DFT results

Ir2 adsorbed on the fluorinated α-Al2O3(0001) surface with 15.3 bridging F atoms per nm², most stable isomer not lying flat on the surface | r2SCAN+rVV10 | shortest Ir-Ir distance in the cluster 2.19 Å | min. distance to a surface fluorine atom 2.43 Å | sum of the Bader charges of the cluster atoms 0.02 e | cluster-projected net spin moment, Hirshfeld scheme 3.9 μB | metal–support adhesion energy of the whole cluster, with the free cluster held in its adsorbed shape (positive if bound) 0.46 eV